{"formula": "a-InGaZnO4 (low density, 4.75 g/cc)", "case": "Ga atom (bonded to 4 O; 3.66 Å from the defect) at interstitial H (charge -1; as H on metal; nearest metals In at 1.8 Å, Ga at 3.0 Å, Ga at 3.0 Å, In at 3.0 Å and Zn at 3.1 Å)", "xc": "DFT (r2SCAN)", "remark": "not checked against measurements; a learned potential made the glass; usually not the lowest form at this charge; without the cell's charged background, about 0.2 eV higher per unit of positive charge; with the core hole its sign may differ", "initial-state Ga 1s binding-energy shift (relative to its element's mean in the defect-free film) [eV]": -0.05, "initial-state Ga 1s binding-energy shift (relative to the same atom without the defect) [eV]": -0.20}